PET-OMAD-S (machine-learned potential) predicts that TaVS$_5$ in Pm has a lowest optical phonon at the zone centre (negative if imaginary) of -37.07 cm⁻¹. DFT (PBE) gives Pb$_2$SSe in R-3m (-0.75% (0001) biaxial strain) a lowest optical phonon at the zone centre (negative if imaginary) of 33.70 cm⁻¹.